Relaxed structures from a DFT study of the aqueous cleavage of the In-As bond of In(OH)2(H2O)-AsH2 (a cluster model of InAs) by water; 3 further explicit waters, hydrolysis

They can include metastable forms and fragments. Learned potentials proposed many of the starting structures.

The products' complex (1 As, 14 H, 1 In and 7 O atoms, singlet), relaxed in B3LYP-D4 in a continuum of water:
23
pbc="F F F"
O 1.573 -2.14 0.181
In 0.546 -0.333 0.224
O 1.007 1.106 1.626
O -0.983 0.016 -1.149
As 0.527 3.55 -1.277
O -0.179 -3.852 1.184
O 2.074 0.525 -1.341
O -3.126 -0.386 0.36
O -0.933 -1.288 1.688
H 1.994 -2.269 -0.682
H 1.82 1.462 -1.5
H -1.843 -1.082 1.346
H -0.873 0.902 -1.528
H 0.459 4.807 -2.132
H 0.68 4.311 0.032
H -3.7 -1.045 -0.058
H 0.22 -4.33 1.927
H 2.98 0.56 -0.993
H 0.571 -3.341 0.76
H -2.412 -0.184 -0.316
H -0.983 3.419 -1.148
H 1.402 1.866 1.171
H -0.822 -2.272 1.624

The reactants' complex (1 As, 14 H, 1 In and 7 O atoms, singlet), relaxed in B3LYP-D4 in a continuum of water:
23
pbc="F F F"
O 0.498 1.121 -1.598
In -0.673 0.968 0.138
O -1.41 -2.571 -0.89
O 1.321 1.738 1.263
As -2.278 2.688 1.228
O 2.949 0.686 -0.638
O -0.145 -0.979 0.812
O -2.324 -0.065 -1.317
O 2.385 -1.771 0.536
H 0.097 0.609 -2.317
H -0.773 -2.883 -1.551
H 2.067 1.45 0.67
H 1.37 2.707 1.295
H -1.806 2.316 2.633
H -3.422 1.677 1.271
H 2.097 0.797 -1.147
H 2.886 -0.231 -0.283
H -0.868 -2.072 -0.21
H -0.442 -1.117 1.724
H -2.113 -1.036 -1.293
H -3.209 0.019 -0.927
H 2.368 -2.545 -0.047
H 1.425 -1.507 0.649
